DFT results

Crystal  Space group  Case  Functional  Remark  Result
non-crystalline In–Ga–Zn oxide with [In]:[Ga]:[Zn] = 1:3:2  -  O atom (bonded to 2 In and 2 Ga; 2.89 Å from the defect) at an O vacancy holding one H (charge -1; as H on metal; the missing O was bonded to 1 In, 1 Ga and 2 Zn; nearest metals Zn at 1.4 Å, Ga at 1.6 Å, Zn at 2.3 Å, In at 2.4 Å and Ga at 3.4 Å)  r²SCAN  such values missed their lab check; a learned potential made the glass; it may ionize in a larger cell; metals trap two of the electrons, and in HSE06 such forms are almost never as stable as charge +1  ¹⁷O quadrupolar coupling constant C_Q 1.66 MHz; η<sub>Q</sub> 0.33
interstitial H atom in the vicinity of the a-Al<sub>2</sub>O<sub>3</sub>/a-InGa<sub>3</sub>Zn<sub>2</sub>O<sub>8</sub> interface  -  distance to interface 2 = 3.0 Å, in a-InGa<sub>3</sub>Zn<sub>2</sub>O<sub>8</sub>, CN(O) = 1 at q = +1, CN(Ga) = 1 and CN(In) = 1 at q = -1  HISS  one site in one model; a metastable level in HSE06; not converged with the cell's size; the same calculation in HSE06 missed its lab check  (0/-1) charge transition level above the VBM of amorphous InGa<sub>3</sub>Zn<sub>2</sub>O<sub>8</sub> 1.00 eV
bare TiN(100) surface  -  MoO2Cl2 adsorbed on a full inhibitor layer of butyltrihydroxysilane (bound by Si(nBu)(OH)3 → SiC4H11O3* + ½ H2; 5.6 per nm²), less one molecule per cell,, 1.78 nm² periodic slab model  transition-state theory on optB88-vdW//r²SCAN+rVV10  not checked against measurements; it binds more strongly between the inhibitors; with estimated vibrations  k<sub>B</sub> T² d ln k<sub>des</sub>/dT for molecular desorption at 400 °C 0.96 eV; log10 of the molecular desorption rate constant in s⁻¹ at 250 °C 9.8; log10 of the molecular desorption rate constant in s⁻¹ at 400 °C 11.9; log10 of the molecular desorption rate constant in s⁻¹ at 550 °C 13.2
a-SiCN:H with 21 at.% H (modeled as Si<sub>46</sub>N<sub>32</sub>C<sub>26</sub>H<sub>28</sub>)  -  one CO molecule, most favorable site in one cell, center to nearest glass atom 2.3 Å before insertion, shortest contact after insertion 2.40 Å for O–H  r²SCAN on r²SCAN+rVV10 geometries  not checked against measurements; the glass is a bond-switching model; bonds of the glass change; for the intact gas, which may also react with the glass; counted from a lower form of the glass  incorporation energy relative to the isolated gas species (negative if bound) -0.06 eV
gaseous WHCl5  -  name: pentachlorohydridotungsten  r²SCAN-D4//ωB97X-D3(BJ)  not checked against measurements  vertical ionization potential 10.04 eV; adiabatic IP (cation undergoes rearrangement) 7.57 eV; EA (vertical) 3.02 eV; adiabatic electron affinity E<sub>ea</sub> 3.57 eV; anion vertical detachment energy 3.67 eV
the gas-phase dissociation ZrH2⁺ → ZrH + H⁺  -  -  ωB97M-V//ωB97X-D3(BJ)  not checked against measurements; a ground state's spin is unsure  dissociation energy D_0 9.64 eV
bare (-111) surface of monoclinic HfO<sub>2</sub>  -  F atom (bonded to 2 Hf of the surface) of reacted NF3 (split into NO (with O from the slab, with no bond to the surface) and 3 × F (on Hf)), coverage 0.76 × 10¹⁴ cm⁻²  HSE06 ΔSCF on r²SCAN+rVV10 geometries  its lab check passed, but had no case like this; other products may be lower  F 1s binding energy (referenced to the vacuum level of the adsorbate-free surface, calibrated to one measured line) 690.37 eV
initially bare NiSi(010), in the setting Pnma, whose b is the shortest axis, after adsorbing 7.1 Cl per nm²  -  reaction 1/2 Cl2(g) → Cl(surface), 1.13 nm² cell  rev-vdW-DF2//r²SCAN+rVV10  not checked against measurements; a rebuilt layer, which a real surface needn't reach; the starting surface has a lower form  mean energy change of the reaction on going from zero to this coverage -2.01 eV; mean energy of reaction for raising the coverage from 3.5 per nm² to this value -1.79 eV
AlMe2Cl adsorbed on fluorinated hexagonal La2O3(0001), with 15.0 F per nm²  -  not dissociated, surface concentration 0.83E14 cm-2  r²SCAN+rVV10  not checked against measurements; one of several forms of this termination; the surface is metastable, as it has a lower form  E<sub>ads</sub> (vs. ½ [AlMe2Cl]2) -1.04 eV
WSi2  I4/mmm  stacking fault on (110), with a shift of 1/4[1-11], under 2% compressive biaxial strain in the plane  LDA on r²SCAN geometries  the same calculation in r2SCAN missed its lab check  fault energy per unit area 536 mJ/m²
gas-phase electron–SiHBr collision process yielding the SiBr⁺ fragment ion, a neutral H atom and 2 free electrons  -  -  B2GP-PLYP-D3(BJ)//ωB97X-D3(BJ)  not checked against measurements  minimum energy thermochemically required for the reaction at 0 K 10.21 eV
am-InGaZnO<sub>4</sub>  -  O atom (bonded to 1 In, 1 Ga and 2 Zn; 2.80 Å from the defect) at an O vacancy holding one H (charge -1; as H on metal; the missing O was bonded to 2 In and 1 Zn; nearest metals In at 2.0 Å, In at 2.1 Å, Zn at 2.4 Å, Ga at 2.8 Å and Ga at 2.9 Å)  HSE06 on r²SCAN geometries  such values missed their lab check; a learned potential made the glass; metals trap two of the electrons, and in HSE06 such forms are almost never as stable as charge +1  ¹⁷O quadrupolar coupling constant C_Q 2.87 MHz